DFT results

| Compound | Symmetry | Method | Intensity reflection coefficient at 450 nm [%] | Intensity reflection coefficient at 550 nm [%] | Intensity reflection coefficient at 633 nm [%] | Intensity reflection coefficient at 650 nm [%] |
|---|---|---|---|---|---|---|
| cubic YCu3O4 | Pm-3n | r²SCAN+U | 20 | 15 | 10 | 10 |
| orthorhombic Y2ZnSi3 | Imm2 | r2SCAN | 50 | 53 | 53 | 54 |
| orthorhombic CaNi6Zn6 | Immm | r2SCAN | 50 | 59 | 64 | 66 |
| hexagonal BaVSe3 | P6_3/mmc | r2SCAN | 28 | 27 | 23 | 22 |
| orthorhombic Hf2RhIr | Cmcm | r2SCAN | 43 | 49 | 52 | 53 |
| hexagonal BaMg3Rh2 | P6/mmm | r2SCAN | 50 | 47 | 42 | 43 |
| monoclinic Ca3Pt4Si2 | C2/m | r2SCAN | 45 | 54 | 58 | 59 |
| tetragonal ordered Zr0.75Ti0.25Au | P4mm | r2SCAN | 54 | 54 | 56 | 55 |
| monoclinic Sc3Zn2Al4 | C2/m | r2SCAN | 42 | 47 | 52 | 53 |
| Y5Se5S2 | C2/m | r²SCAN+rVV10 | 23 | 19 | 16 | 15 |
| hexagonal Y3Mg3RhIr2 | P-62m | r2SCAN | 57 | 54 | 58 | 59 |
| RhAg2Ga8 | C2/m | r2SCAN | 69 | 70 | 69 | 69 |